{"formula": "wurtzite AlN with Ca on 25% of the cation sites and Sn on 25% of the cation sites", "case": "stress-free, one quasi-random Al24Ca12Sn12N48 cell", "xc": "DFT-r2SCAN", "longitudinal sound speed along c at open circuit [km/s]": 7.51}
{"formula": "TiAl", "sg": "P4/mmm", "case": "randomly placed interstitial O atoms, 5.9 per 100 lattice sites", "xc": "DFT-PBEsol", "density of states at the Fermi level [states/(eV atom)]": 0.79}
{"formula": "amorphous In-Zn oxide (In:Zn = 1:5)", "case": "Zn atom (bonded to 4 O; 3.09 Å from the defect) at an O vacancy holding one H (charge +1; as H on metal; the missing O was bonded to 4 Zn; nearest metals Zn at 1.9 Å, Zn at 2.0 Å, Zn at 2.1 Å, Zn at 3.1 Å and Zn at 3.1 Å)", "xc": "LAK on r2SCAN geometries", "remark": "such values missed their lab check; a learned potential made the glass", "quadrupole coupling C_Q of ⁶⁷Zn [MHz]": 32.0}
{"formula": "non-crystalline Ga-Zn oxide of metal composition Ga:Zn = 1:2", "case": "Zn atom (neighbours O at 1.93, 1.95, 1.97 and 2.06 Å; nearest metal Zn at 2.98 Å; 2.24 Å from the defect) at an O vacancy (charge +2; the missing O was bonded to 1 Ga and 3 Zn; nearest metals Ga at 1.8 Å, Zn at 2.2 Å, Zn at 2.3 Å, Zn at 2.3 Å and Zn at 3.1 Å)", "xc": "LAK ΔSCF on r2SCAN geometries", "remark": "not checked against measurements; a learned potential made the glass; without the cell's charged background, about 0.2 eV higher per unit of positive charge", "core-level Zn 2p binding-energy shift (relative to its element's mean in the defect-free film) [eV]": 0.54}
{"formula": "non-crystalline Ga-Zn oxide of metal composition Ga:Zn = 2:1", "case": "Ga atom (bonded to 4 O and 1 H; to 4 O without the defect; 2.04 Å from the defect) at interstitial H (charge -1; as H on metal; nearest metals Ga at 1.6 Å, Ga at 2.0 Å, Ga at 2.5 Å, Ga at 3.1 Å and Zn at 3.4 Å)", "xc": "DFT-r2SCAN", "remark": "such values missed their lab check; a learned potential made the glass; usually not the lowest form at this charge", "quadrupole coupling C_Q of ⁷¹Ga [MHz]": -16.4, "field-gradient asymmetry η": 0.84}
{"formula": "a-SiO_x with x = 1.5 (simulation cell: Si₄₄O₆₆)", "case": "reaction Si-Si + HCl → Si-Cl + H-Si of one molecule with one Si-Si bond, at one 2.42 Å bond picked for a low product, with the attacked Si bonded to 2 O and 2 Si, and the leaving Si to 2 O and 2 Si at angles of 102°, 111° and 117° to the bond, in the product", "xc": "r2SCAN+rVV10", "remark": "the glass is a bond-switching model", "distance from the attacked Si to the leaving Si [Å]": 4.32, "distance from the attacked Si to the molecule's Cl [Å]": 2.05, "distance from the molecule's Cl to the transferred H [Å]": 4.76, "distance from the leaving Si to the transferred H [Å]": 1.49}
{"formula": "Pt on Ni's site in amorphous Ni50Ta50", "case": "mean over sites", "xc": "DFT-r2SCAN", "remark": "this method missed its lab check; a learned potential made the glass; only 2 sites gave a value; sites were chosen for an easy hop of the host's atom", "activation energy of the vacancy hop relative to Ni's own (barrier difference less binding) [eV]": -0.03}
{"formula": "slab of GaN with Si₃N₄-covered polar faces", "case": "Ga atom (bonded to 4 N at 1.87 to 1.99 Å; 3.0 Å from the defect's centre; 1.4 Å into the GaN from the interface at the N face (000-1) of GaN) at a Si dangling bond (backed by three N) (charge 0; spin moment 1 μB; 1.0 Å into the amorphous Si3N4 from the interface at the N face (000-1) of GaN) in a stack", "xc": "PBEsol ΔSCF on HSE06 geometries", "remark": "atoms' shifts narrowly missed their lab check; one small model of the interface; the mean of any spin-split line", "core-level Ga 2p binding-energy shift (relative to the mean line inside the GaN without the defect) [eV]": 0.00}
{"formula": "*CHCHCCCHCHCC + *O → *CCHCCCHCHCC + *OH on Rh(100)", "xc": "harmonic transition-state theory on r2SCAN+rVV10//rev-vdW-DF2", "remark": "the same calculation in rev-vdW-DF2 missed its lab check on barriers", "log10 of the forward rate constant in s⁻¹ (200 °C, per site at unit coverages)": -0.8, "log10 of the forward rate constant in s⁻¹ (300 °C, per site at unit coverages)": 1.5, "log10 of the forward rate constant in s⁻¹ (400 °C, per site at unit coverages)": 3.2, "log10 of the backward rate constant in s⁻¹ (300 °C, per site at unit coverages)": 1.9}
{"formula": "tantalum carbide", "sg": "Fm3̄m", "case": "V_C–S complex, S adjacent to 6 Ta and 12 C, including the cost of creating the vacancy, H₂S as S source with H₂ as by-product, elemental reservoir for the removed C", "xc": "RPBE on rescaled r2SCAN geometries", "remark": "not checked against measurements", "solution energy (without zero-point energy) [eV]": 2.19, "solution energy (with zero-point energy from r2SCAN) [eV]": 2.13}
{"formula": "a single F adatom on monolayer 1T-PtSe2", "xc": "rev-vdW-DF2", "remark": "not checked against measurements", "adsorption energy from the free atom (negative if bound) [eV]": -2.412}
{"formula": "SiH₃N(CH₃)₂ adsorbed on Si-terminated MnP-structured RhSi(011) (b < a < c) precovered with 7.6 Cl nm⁻²", "case": "surface cell area 1.58 nm²", "xc": "rev-vdW-DF2", "remark": "the layer rearranges into a higher form than its reference, and a lower one may exist", "net Bader charge on the adsorbate [e]": 0.11, "work function change on adsorption [eV]": -0.62, "highest harmonic wavenumber of the adsorbate [cm-1]": 3083}
{"formula": "4H-silicon carbide", "case": "(Sc_Si + Sc_Si) complex, on two quasi-cubic Si lattice sites, total spin moment 1 μB in the -1 charge state and 0 μB in the -2 charge state", "xc": "HISS + one-dimensional multiphonon theory with HSE06 coupling", "remark": "the pair isn't bound at some charges; from an extrapolated curve; other routes probably dominate; such values missed their lab check badly, and real capture can be far faster", "direct multiphonon capture cross-section at 300 K (hole capture at charge -2) [cm²]": 8.8e-17}
{"formula": "wurtzite gallium nitride", "case": "Taᵢ center, charge state +3, free-carrier scattering neglected, defect concentration 1 × 10²⁰ cm⁻³, directionally averaged", "xc": "r2SCAN + T-matrix and Boltzmann transport", "remark": "this method missed its lab check on dopants that give free carriers; the defect's scattering is probably a little low", "reduction of the lattice thermal conductivity at 300 K [%]": 80, "added thermal resistivity at 300 K [m K/kW]": 17}
{"formula": "wurtzite aluminum nitride", "case": "(Si_Al + Zr_Al) complex, charge state 0, C1 symmetry", "xc": "HSE06 at r2SCAN's lattice", "bond length Si-N (the shortest at the defect) [Å]": 1.706}
{"formula": "GeH₄ adsorbed on amorphous HfO₂ (F: 6.7 nm⁻²)", "case": "associative (non-dissociative) adsorption at 0.84 nm⁻²", "xc": "rev-vdW-DF2//r2SCAN+rVV10", "remark": "not checked against measurements; one small patch, and a learned potential made the glass; the surface is metastable, as it has a lower form", "adsorption energy (negative if bound) [eV]": -0.39}